At the r²SCAN level, the Mn-Co-Ga compound Mn3Co4Ga (#139) shows a length of lattice vector a of 4.004 Å, a lattice constant c of 11.43 Å, a mass density of 8.527 g cm⁻³, a mean nearest-neighbor separation of 2.442 Å and an average distance d_avg from Mn to the 8 nearest atoms of 2.452 Å. At the r²SCAN level, the (11-20) surface of Hf2TaC2N (P3m1) (9.6 Å film) shows a workfunction of 3.3 eV. At the PBEsol+DMFT level, a P-for-B substitution in AlB2-type CrB2 (12.5% P substitution) shows a largest screened d-shell local moment in the paramagnetic phase of 1.670 Bohr magnetons and a maximum short-time (τ = 0) d-shell moment of 2.471 Bohr magnetons. According to GGA-PBEsol, the (100) surface plane of NiNbGe2 (nickel niobium germanide) (#129) (11.0 Å thick) has a net spin moment of 0.0 μ_B/atom. According to r²SCAN, a Ba-for-Sr substitution (site 1 of 2) in Sr8AuN4 (strontium gold nitride) (#166) (1/16 substitution) has an electronic density of states near the Fermi level (within about 0.4 eV) of 0.237 states/eV per atom. At the r2SCAN+D3(BJ)-ATM level, a neutral native B interstitial in Al3B5N5P3 (#8) (32-atom simulation cell, with respect to the elemental phases) shows a formation enthalpy of 1.2 eV. According to GAM, SnGe14C (#156) has an electronic density of states near the Fermi level (within about 0.4 eV) of 0.077 states/eV per atom. At the HSE level, a 2D form of NaSnBr3 (sodium tin bromide) (#36) (layer count 2) shows a calculated bandgap energy of 3.0 eV. According to HSE, neutral interstitial H in ScHf3N2 (scandium hafnium nitride) (#164) (36 atoms/cell) has an electronic density of states near the Fermi level (within about 0.4 eV) of 0.491 states/eV per atom. At the r2SCAN+D3(BJ) level, InSiS3 (#162) shows a B0 of 37 GPa. At the GGA-PBEsol level, the (010) surface plane of Ta3W2C5 (tantalum tungsten carbide) (#71) (8.8 Å thick) shows an electronic density of states near the Fermi level (within about 0.2 eV) of 0.419 states/eV per atom. At the HSE level, the (100) surface plane of Co-Pd compound Co3Pd (#139) (3.6 Å thick) shows a calculated bandgap energy of 0.0 eV. According to HSE, a Sb-for-Si substitution (site 4 of 4) in Co5Ni3Si4 (cobalt nickel silicide) (#6) (1/8 substitution) has an energy of substitution of 2.0 eV. At the PET-OMat-S+D3(BJ) (machine-learned potential) level, a 2D form of Hf2S3Se (#6) (layer count 1) shows a cleavage energy Ecl of 0.4 J/m2. At the HSE level, the (10-10) surface plane of Ba-Pt-Zn compound Ba2Pt3Zn6 (#189) (20.3 Å thick) shows a workfunction of 2.8 eV. At the r²SCAN level, a neutral Ta-site vacancy (site 3 of 7) in Ta7WC4 (tantalum tungsten carbide) (#6) (24-atom simulation cell, with respect to the elemental phases) shows a formation enthalpy of 5.2 eV.